Simulation summary

compound & space group & system & theory & remark & γ$_{surf}$ [J m⁻²] \\
\hline
W$_{5}$N$_{6}$(10$\bar{1}$0) surface & P6$_{3}$/mcm & - & r2SCAN & - & 3.01 \\
Mn$_{6}$FeCo(001) surface & P4/mmm & - & r2SCAN & - & 1.91 \\
Tb$_{2}$CTe(10$\bar{1}$0) surface & P6$_{3}$/mmc & - & r2SCAN & - & 0.75 \\
Mg$_{2}$Ge$_{3}$O$_{8}$(11$\bar{2}$0) surface & P6$_{3}$mc & - & r2SCAN & - & 1.24 \\
TaCuAl & Amm2 & (110) surface & r2SCAN & - & 2.35 \\
PTeO$_{5}$(011) surface & Pnma & - & r2SCAN & - & 0.18 \\
Zr2N & P42/mnm & (101) surface & r2SCAN & - & 2.31 \\
MnCo$_{2}$Ga$_{4}$(201) surface & P4/mmm & - & r2SCAN & - & 1.57 \\
Zn2SiSe4 & I-42m & (100) surface & r2SCAN+rVV10 & - & 0.52 \\
MgSi$_{2}$(110) surface & P4$_{3}$32 & - & r2SCAN & perhaps lowered by a distortion & 0.43 \\
Mo$_{4}$Ru(01$\bar{1}$2) surface & R$\bar{3}$m & - & r2SCAN & - & 2.88 \\
Mn3Co4Ge & R-3m & (01-18) surface & r2SCAN & - & 2.24 \\
AgOF(001) surface & P2$_{1}$/c & - & r2SCAN & may be polar & 0.34 \\
MgRh$_{6}$As$_{4}$(11$\bar{2}$2) surface & P$\bar{6}$m2 & - & r2SCAN & - & 1.25 \\
Tl3AsSe3 & R3m & (02-21) surface & r2SCAN+rVV10 & - & 0.33 \\
Er$_{3}$Cu$_{4}$Ge$_{4}$(121) surface & Immm & - & r2SCAN & - & 1.32 \\
Y4Pd3Ga16 & P4/mmm & (111) surface & PBEsol & - & 1.12 \\
Ni3(AsO4)2 & Cmce & (110) surface & r2SCAN+U & - & 1.22 \\
Sr$_{4}$CdTl$_{3}$(116) surface & I4/mmm & - & PBEsol & - & 0.65 \\
Co2RuGa & Fm-3m & (100) surface & r2SCAN & - & 2.14 \\
BaSrMgP$_{2}$(150) surface & Cmc2$_{1}$ & - & r2SCAN+rVV10 & - & 0.82 \\
SiTe & Pnma & (101) surface & r2SCAN+rVV10 & - & 0.22 \\
ZnInGaSe$_{4}$(103) surface & I$\bar{4}$ & - & r2SCAN & - & 0.52 \\
Hf2Pd & I4/mcm & (001) surface & r2SCAN & - & 1.94 \\
CaEuTbNbO$_{6}$(1$\bar{1}$0) surface & P$\bar{1}$ & - & r2SCAN & may be polar & 1.20 \\
Mg$_{2}$Zr$_{5}$O$_{12}$(01$\bar{1}$) surface & P$\bar{1}$ & - & r2SCAN+rVV10 & - & 1.24 \\
Hg$_{2}$In$_{5}$Te$_{2}$(310) surface & Cmce & - & r2SCAN+rVV10 & - & 0.46 \\
Sc6CN2 & C2/m & (100) surface & r2SCAN & - & 1.28 \\
CaHf(BO$_{3}$)$_{2}$(01$\bar{1}$2) surface & R$\bar{3}$ & - & r2SCAN & - & 0.81 \\
MnIr$_{2}$(101) surface & Immm & - & r2SCAN & - & 2.10 \\
Mn8Rh & I4/mmm & (301) surface & r2SCAN & - & 1.72 \\
Gd$_{2}$Cu$_{2}$As$_{3}$O(103) surface & P4/nmm & - & r2SCAN & - & 0.94 \\